DFT results

Task: estimate the r2SCAN meta-GGA result for the Cr(Ni) defect in B2 AlNi (remark: not checked against measurements).
Answer: isotropic principal value of the elastic dipole (positive if it expands the crystal) 6.1 eV

Q: What does transition-state theory on HSE06-D3(BJ)//r²SCAN+rVV10 give for the etch step (*Si)GeHF2 + H2O(g) → *SiH + GeHF2(OH)(g) (H2O breaking the last Ge-Si back bond) on Si(111), with one H on each top Si atom (1.15 nm² cell) (remark: r2SCAN+rVV10 missed its lab check on barriers)?
A: The log10 of the rate of crossing the barrier in s⁻¹ (from the gas at 1 Torr, per free site, 25 °C) is -25.7, the log10 of the rate of crossing the barrier in s⁻¹ (from the gas at 1 Torr, per free site, 250 °C) is -13.6, the log10 of the rate of crossing the barrier in s⁻¹ (from the gas at 1 Torr, per free site, 600 °C) is -7.0, the log10 of the rate constant of crossing the barrier in s⁻¹ (from the adsorbed state, 25 °C) is -18.4 and the log10 of the rate constant of crossing the barrier in s⁻¹ (from the adsorbed state, 250 °C) is -5.2.

Q: What does r²SCAN+rVV10 give for AlN (wurtzite), Gd content 16.7% of cation sites ((0001) epitaxial film, +2% biaxial strain, alloy modeled by one Al40Gd8N48 SQS) (remark: not checked against measurements)?
A: The longitudinal sound speed along c at open circuit is 8.32 km/s.

Task: estimate the CCSD(T)//ωB97X-D3(BJ) result for the gas-phase ion-pair formation e⁻ + SnH2(OH)2 → SnH(OH)2⁺ + H⁻ + e⁻ (remark: not checked against measurements).
Answer: thermochemical threshold energy at 0 K 10.04 eV

Q: What does r2SCAN meta-GGA give for V_O near the a-Al2O3/a-InGaZn4O7 interface (interface 2, depth 2.1 Å into a-Al2O3, 3 aluminum neighbors) (remark: one site in one model; a metastable level in HSE06; not converged with the cell's size; the same calculation in HSE06 missed its lab check)?
A: The transition level above valence band of amorphous InGaZn4O7 (+1/0) is 1.32 eV.

Q: What does r2SCAN meta-GGA give for a Zn atom (neighbours O at 1.90, 1.93, 2.02 and 2.09 Å; nearest metal Zn at 2.88 Å; 2.78 Å from the defect) at interstitial H (charge 0; as H on metal; nearest metals Zn at 1.8 Å, Ga at 2.7 Å, Zn at 2.8 Å, Ga at 3.1 Å and Ga at 3.2 Å) in amorphous InGaZnO4 quenched at 3 K/ps (remark: a learned potential made the glass; this form is never the stable one in HSE06)?
A: The net s spin on the atom (in its PAW sphere) is -0.001 electrons, the net p spin on the atom (in its PAW sphere) is -0.001 electrons and the net d spin on the atom (in its PAW sphere) is 0.003 electrons.

Task: estimate the r²SCAN ΔSCF on r²SCAN+rVV10 geometries result for a surface Ru atom (bonded to H, 6 Al and 4 Ru; 0.1 Å above the adsorbate-free surface's top heavy atom; one of 2 alike) beside reacted BuSH (split into C4H9S (on Ru) and H (on Ru)) on bare RuAl(110) (coverage 1.00 per nm²) (remark: its lab check passed, but had no case like this; its calibration, in a metal, may not carry over; other products may be lower).
Answer: core-level Ru 3d5/2 binding energy (from the Fermi level, calibrated to one measured line) 278.61 eV

Task: estimate the PBEsol (partly with r²SCAN force constants) + T-matrix and Boltzmann transport result for the Ni(Ga) defect in cubic AsGa (defect charge -1, spin moment 2 μB, concentration 1·10²⁰ cm⁻³, neglecting scattering by free electrons and holes) (remark: the same calculation in r2SCAN missed its lab check on dopants that give free carriers; the defect's scattering is probably a little low; leaves out scattering by the defect's spin or reorientation; from a small supercell, whose images affect the defect strongly; sensitive to a small gap between the defect's levels).
Answer: reduction of the lattice thermal conductivity at 300 K 51 % and added thermal resistivity at 300 K 29 m K/kW

Task: estimate the optB88-vdW//rev-vdW-DF2 result for F4Pd [Fdd2, no. 43] (remark: not checked against measurements; counts from a falsely ferromagnetic state of an element).
Answer: formation energy -1.32 eV/atom

Q: What does rev-vdW-DF2//r²SCAN+rVV10 give for (cyclopentadienyl)trimethoxohafnium adsorbed on a full inhibitor layer of bis(dimethylamino)dimethylsilane (bound by SiMe2(NMe2)2 + H* → SiC4H12N* + C2H7N; 2.1 per nm²) on amorphous SiO2 with 4.1 OH per nm² (1.45 nm² cell) (remark: not checked against measurements; one patch of a glass that a learned potential made; the slab has a lower form)?
A: The molecular adsorption energy (negative if bound) is -0.61 eV.

Task: estimate the r2SCAN meta-GGA result for a single F atom inserted into amorphous TiN (averaged over structural models, half occupation of the deepest site at equilibrium with ideal-gas F2) (remark: not checked against measurements; a cell of the glass isn't fully settled; a most stable site has a host atom moved to another place, and a lower one may have been missed; a learned potential made the glass).
Answer: log10 of the gas pressure in bar (25 °C) -146.5, log10 of the gas pressure in bar (100 °C) -115.4 and log10 of the gas pressure in bar (400 °C) -60.3

Q: What does RPBE give for V_Ti on the Si/Ti-terminated (001) surface of FeB-type TiSi (bulk-terminated, minimum-surface-energy termination) (remark: the same calculation in r2SCAN missed its lab check on pure metals' adatoms; a lower path may exist; uses lower magnetic states in which it wasn't relaxed; this ideal face wouldn't be stable in equilibrium)?
A: The migration barrier (across [010]) is 2.66 eV and the activation energy of diffusion, formation plus migration (across [010], stoichiometric crystal at 300 °C) is 3.45 eV.